According to DFT-HSE06, orthorhombic LiCN (space group Pnma) (sheared by +2.4% between the [001] and [010] axes) has a nearest-neighbor distance averaged over all atoms of 1.463 angstrom, a smallest first-neighbour distance of lithium of 2.053 angstrom and a d_max from Li to its first coordination shell of 2.153 angstrom.